formula & method & remark & adsorption energy at the step foot, relative to the free atom (negative = bound) [eV] \\
\hline
a single Hf adatom at a B step (with a triangular microfacet) of Pd(111) & DFT (PBEsol) & the same calculation in r2SCAN+rVV10 missed its lab check on metal adatoms; the adatom is metastable, as it's lower once it enters or rearranges the surface; the program warned about an electronic state & -9.459 \\
isolated Sn adatom at the A step of stepped Co(0001) (square microfacet) & r²SCAN+rVV10 & this method missed its lab check on metal adatoms & -4.802 \\
single Bi adatom at a close-packed step on vicinal Ir(100) & r²SCAN+rVV10 & this method missed its lab check on metal adatoms & -5.392 \\
single Zr adatom at a close-packed step on vicinal Au(100) & r²SCAN+rVV10 & this method missed its lab check on metal adatoms; the adatom is metastable, as it's lower once it enters or rearranges the surface & -5.967 \\
isolated Mg adatom at the A step of stepped Zn(0001) (square microfacet) & DFT (PBEsol) & the same calculation in r2SCAN+rVV10 missed its lab check on metal adatoms & -1.707 \\
single Zn adatom at a close-packed step on vicinal Rh(100) & DFT (PBEsol) & the same calculation in r2SCAN+rVV10 missed its lab check on metal adatoms & -2.924 \\
single Cr adatom at a close-packed step on vicinal Pt(100) & r²SCAN+rVV10 & this method missed its lab check on metal adatoms; the program warned about an electronic state & -4.579 \\
isolated Mn adatom at the A step of stepped Os(0001) (square microfacet) & r²SCAN+rVV10 & this method missed its lab check on metal adatoms & -4.813 \\
single Pt adatom at a close-packed step on vicinal Ta(110) & r²SCAN+rVV10 & this method missed its lab check on metal adatoms; the slab's magnetism may be an artefact & -8.016 \\
isolated Au adatom at the A step of stepped Ti(0001) (square microfacet) & RPBE & the same calculation in r2SCAN+rVV10 missed its lab check on metal adatoms & -4.045 \\